{"compound": "monoclinic WTeSe", "space_group": "C2/m, monoclinic", "method": "r2SCAN+rVV10", "E_f [eV per atom]": -0.3}
{"compound": "tetragonal CuZn2AlTe4", "space_group": "I-42m, tetragonal", "method": "HSE06+D3", "computed band gap [eV]": 2.4}
{"compound": "Y7IrPd40Sn8", "space_group": "I4/mmm", "method": "DFT (r2SCAN)", "E_f [eV per atom]": -0.6}
{"compound": "Ag2AlBO4", "space_group": "I-4", "method": "hybrid DFT (HSE06)", "computed min. direct gap [eV]": 2.87, "computed SOC-corrected band gap [eV]": 2.44}